| Compound | Space group | Case | Theory | Result |
|---|---|---|---|---|
| Be7B2Se10 | C2 | - | r²SCAN | bulk elastic modulus 78 GPa |
| half-Heusler LiGaSi | - | - | r²SCAN | ΔHf -0.21 eV/atom |
| HfGeO4 | I41/a | - | GGA-PBE | calculated Eg^dir 4.07 eV |
| cobalt(II) orthosilicate | Fd-3m | - | r²SCAN | Li storage capacity down to 1.5 V 511 mAh/g; volume change on Li uptake down to 1.5 V 54 % |
| TlCrO2 | P2_1/m | - | r²SCAN+rVV10 | ΔHf -1.83 eV/atom |
| SrHgO2 | R-3m | - | r²SCAN+rVV10 | total magnetic moment per atom 0.00 μB per atom |
| CaPb(CO3)2 | R-3 | - | r²SCAN+rVV10 | ΔHf -1.99 eV/atom |
| NaLa2(CO3)3F | P-6m2 | - | r²SCAN+rVV10 | total magnetic moment per atom 0.00 μB per atom |
| K2La2MnTe5 | Cm | - | r²SCAN | ΔHf -1.49 eV/atom |
| Ca4La3Au3 | P6_3mc | - | r²SCAN | total magnetic moment per atom 0.15 μB per atom |
| RbPb2Br5 | I4/mcm | - | GGA-PBE | ΔHf -1.15 eV/atom |
| silver hexachlororhenate | R-3 | - | r²SCAN+rVV10 | ΔHf -0.83 eV/atom |
| Tl2CuNiCl6 | Cmmm | - | r²SCAN | crystallographic density Dx 5.40 g/cm3; energy relative to competing phases 39 meV per atom; cohesive energy 3.05 eV/atom |
| LiAgO2 | C2/m | - | r²SCAN+rVV10 | ΔHf -0.89 eV/atom |
| RhAu2Zn2 | I4/mmm | - | r²SCAN | ΔHf -0.32 eV/atom |
| Lu2MgTiO6 | P2_1/c | - | r²SCANh | total magnetic moment per atom 0.00 μB per atom |
| Ba2VSi2O7I | P4bm | - | r²SCAN+U | ΔHf -2.95 eV/atom |
| ReMnB | Pnma | - | r²SCAN | maximum local magnetic moment 2.20 μB; μ_0M_s 0.86 T; absolute value of the spin polarization at EF 13 %; ferromagnetic stabilization energy relative to the lowest competing magnetic order 12 meV per magnetic atom |
| LiFeF4 | P21/c | element: Li | r²SCAN+U | hull distance of the fully Li-depleted structure 29 meV per atom |
| Bi2Mn2S5 | R-3m | - | r²SCAN | ΔHf -0.68 eV/atom |
| Na2MoO4 | Fd-3m | gap: HSE06 | the Bethe-Salpeter equation (on r²SCAN's bands, from HSE06's gap) | optical gap (first bright exciton, based on the HSE06 fundamental gap) 3.34 eV |
| CuFeVS4 | P-42c | - | r²SCAN | maximum local magnetic moment 3.19 μB; μ_0M_s 0.00 T; ferromagnetic stabilization energy relative to the lowest competing magnetic order -29.8 meV per magnetic atom |
| AgCd2GaTe4 | I-42m | - | HSE | total magnetic moment per atom 0.00 μB per atom |
| RbCN | Imm2 | compare: mixture | PBEsol against the same mixture | PBEsol energy relative to the mixture of competing phases 188 meV per atom |